Simulation summary

4H-silicon carbide (space group P6_3mc), Si vacancy defect, 4H polytype, charge -3, spin 1/2, on the quasi-cubic site of Si, about Cs symmetry, nucleus: C with 3 Si at 1.83 to 1.84 Å, with the most spin by r²SCAN on HSE06 geometries (remark: in a test radical the isotropic part was over 25% off the all-electron value) => ¹³C isotropic hyperfine parameter a_iso 152 MHz, anisotropic ¹³C HFC A_aniso (A∥ = A_iso + 2A_aniso) 57.4 MHz